DFT results

According to r²SCAN+rVV10, the (001) surface of WO3 (P-421c) has a specific surface energy of 2.10 J m⁻².